Formula & Symmetry & System & Functional & Remark & Result \\
\hline
ZrO2:Ga (Pca2₁, 6.25% cation-site substitution, 1.56% of O sites vacant for charge balance) & - & (001) film at +3% biaxial strain, one quasi-random Zr30Ga2O63 cell & r2SCAN+rVV10 & the polar phase is strongly distorted & crystal density 5.725 g/cm³; effective polar vibrational mode frequency 258 cm⁻¹ \\
amorphous In-Ga-Zn oxide (In:Ga:Zn = 1:3:2) & - & In atom (neighbours O at 2.18, 2.19, 2.20, 2.21, 2.24 and 2.31 Å; nearest metal In at 3.27 Å; 4.57 Å from the defect) at an O vacancy holding two H (charge +1; as one H on metal and a hydroxyl; the missing O was bonded to 2 Ga and 2 Zn; nearest metals Zn at 1.7 Å, Ga at 1.9 Å, Ga at 2.3 Å, Zn at 2.5 Å and Ga at 3.4 Å) & LAK on r2SCAN geometries & not checked against measurements; a learned potential made the glass; it may ionize in a larger cell; the isotropic part lacks core polarization; this form is never the stable one in HSE06 & isotropic hyperfine parameter a for In-115 245 MHz; smallest-magnitude eigenvalue of the In-115 hyperfine matrix 241 MHz; ¹¹⁵In hyperfine coupling tensor principal component (intermediate in magnitude) 242 MHz; ¹¹⁵In hyperfine coupling tensor principal component (largest in magnitude) 252 MHz \\
aqueous cleavage of the Sb-O bond of Sb(OH)2-OSb(OH)2 (a cluster model of the native oxide of a III-V compound of Sb) by HF2⁻ & - & 3 further explicit waters, etchant at 1 mol/L, an alternative to the lowest path found, associative path & PBE0-D3(BJ)/SMD//B3LYP-D4 & this method missed its lab check; rough, as a constrained structure stands in for a saddle & Gibbs free energy of activation ΔG‡ at 25 °C for the greatest climb from the reactants or any previously reached minimum 28.8 kJ/mol \\
1L-WS2 on 1L-MoS2 (antiparallel, AbA BaB) & - & sites lettered from the bottom, anions in capitals, strained to a common lattice, doped by two symmetric gates, carriers at 300 K, atoms held fixed, steps are vacuum above minus below, each extrapolated to the plane midway between the outermost atoms & rev-vdW-DF2 with spin-orbit coupling & the same calculation in r2SCAN+rVV10 missed its lab check & potential step at an n-type carrier density of 3×10¹³ cm⁻² 119.0 mV \\
dipolar dissociation (DD) of an isolated SiH2(OSiH3) molecule by electron impact to give SiH2⁻ and isomerized SiH3O⁺ & - & - & r2SCAN-D4//ωB97X-D3(BJ) & not checked against measurements & thermochemical onset at 0 K 9.63 eV \\
cubic Ag (elemental silver) & Fm-3m, No. 225 & Ga_Ag at the unstable stacking fault along the 1/6[11-2] slip path on (111) & r²SCAN & not checked against measurements & ΔE_seg (site adjacent to the fault plane, nearest position, negative = segregation favored) -0.017 eV; change in fault energy per 1% of sites, estimated for a dilute random solid solution -0.4 mJ/m² \\
polar o-phase (Pca21) Hf0.75Zr0.25O2 containing uncompensated O vacancies at a site concentration of 4.69% & - & stress-free, one quasi-random Hf24Zr8O61 cell & LDA & not checked against measurements & calculated electronic band gap (counting any defect levels) 0.88 eV \\
transition state for the gas-phase silylation reaction SiH3N(CH3)2 + SiHCl3 → CH3N(CH3)SiH2SiCl3 + H2 & - & singlet path & ωB97X-D3(BJ) & - & imaginary frequency ν‡ (absolute value) 1092 cm⁻¹; Si–H bond length (additional bond between the reactants) 1.77 Å; MBO(Si–H) for the additional bond between reactants 1 and 2 0.18; sum of Hirshfeld atomic charges Σq over the fragment from reactant 1 0.10 e \\
reaction of H3O⁺(aq) with the SiO2 model cluster Si(OH)2F-OSiH3 that hydrolyzes the Si–O bond & - & no further explicit waters, etchant at 1 mol/L, associative path & B3LYP-D4/C-PCM & this method missed its lab check; with so few waters the separated reactants lie too high, so the etchant seems too reactive & Gibbs free energy rise ΔG (25 °C, between the two barrier-defining points of ωB97M-V) 90.4 kJ/mol \\
reduced-density amorphous InGaZnO4 (ρ = 5.53 g cm⁻³) & - & Zn atom (bonded to 4 O at 1.89 to 2.06 Å), defect-free, quenched sample 4 & LAK on r2SCAN geometries & such values missed their lab check; a learned potential made the glass & ⁶⁷Zn quadrupole coupling C_Q (eQV_zz/h) -21.5 MHz \\
Si adatom on Si-terminated fluorite NiSi2(311) & - & ideal cut, lowest-energy termination & r2SCAN + transition-state theory with r2SCAN vibrations & this method missed its lab check on pure metals' adatoms; a lower path may exist; this ideal face wouldn't be stable in equilibrium & log₁₀(D_∥ / cm² s⁻¹) of the defect at 300 °C, parallel to [0-11] -10.4 \\
amorphous phase of In-Ga-Zn-O with 5:1:6 cation stoichiometry & - & Zn atom (bonded to 4 O; 3.31 Å from the defect) at interstitial H (charge +1; as a hydroxyl; nearest metals Zn at 2.5 Å, Zn at 2.6 Å, In at 2.7 Å, In at 3.0 Å and Zn at 3.3 Å) & HSE06 on r2SCAN geometries & such values missed their lab check; a learned potential made the glass & ⁶⁷Zn quadrupole coupling C_Q (eQV_zz/h) -21.4 MHz \\
hydrogen-passivated (2×1) reconstruction of the germanium (001) surface, outside the reaction site & - & reaction Cl* + H* → HCl(g) (recombinative desorption) with one atom from each of two neighbouring top atoms that aren't dimerised (GeH-Cl and SnH-H), 2.56 nm² cell & transition-state theory on HSE06-D3(BJ)//r2SCAN+rVV10 & r2SCAN+rVV10 missed its lab check on barriers; a lower path may exist & log₁₀ of the first-order rate constant for barrier crossing at 300 °C, in s⁻¹ -1.4; log₁₀ of the first-order rate constant for barrier crossing at 400 °C, in s⁻¹ 0.7; log₁₀ of the first-order rate constant for barrier crossing at 500 °C, in s⁻¹ 2.3 \\
the reaction SiN(CH3)2* → N(CH3)2* + Si* on Si-terminated CoSi2(111) & - & - & optB88-vdW//rev-vdW-DF2 & not checked against measurements & reaction energy with each species adsorbed separately 0.04 eV \\
gas-phase dissociative ionization e⁻ + MnCp2 → MnCp⁺ + Cp + 2 e⁻ & - & - & ωB97M-V//ωB97X-D3(BJ) & not checked against measurements; a ground state's spin is unsure & thermochemical onset at 0 K 9.65 eV \\
4H-polytype SiC, (000-1) surface with bilayer steps, remaining dangling bonds terminated by H & - & reaction CH3* + H* → CH4(g) (recombinative desorption) at two neighbouring atoms of a step's edge (Si-CH3 and Si-H), 2.62 nm² cell & RPBE//r2SCAN+rVV10 & r2SCAN+rVV10 missed its lab check on barriers; a spin crossing wasn't calculated; a state with two lone dangling bonds may have a lower, spin-polarized form & activation energy E_a 3.26 eV \\